Computed values

| crystal | symmetry | functional | result |
|---|---|---|---|
| SrAgZnSn2 | I-4m2 | r²SCAN | imaginary part of the interband dielectric function at 3 eV 15; imaginary part of the interband dielectric function at 5 eV 5.1 |
| Zr2Pt2Bi | No. 127 | r²SCAN | imaginary part of the interband dielectric function at 0.5 eV 75; imaginary part of the interband dielectric function at 0.75 eV 67; imaginary part of the interband dielectric function at 1 eV 51; imaginary part of the interband dielectric function at 1.25 eV 39; imaginary part of the interband dielectric function at 1.5 eV 27; imaginary part of the interband dielectric function at 2 eV 23 |
| Ca4SnBi2 | No. 12 | r²SCAN+rVV10 | imaginary part of the interband dielectric function at 3 eV 12; imaginary part of the interband dielectric function at 5 eV 6.0 |
| plutonium monosilicide | No. 62 | r²SCAN | imaginary part of the interband dielectric function at 0.5 eV 25; imaginary part of the interband dielectric function at 0.75 eV 22; imaginary part of the interband dielectric function at 1 eV 23; imaginary part of the interband dielectric function at 1.25 eV 19; imaginary part of the interband dielectric function at 1.5 eV 18; imaginary part of the interband dielectric function at 2 eV 15 |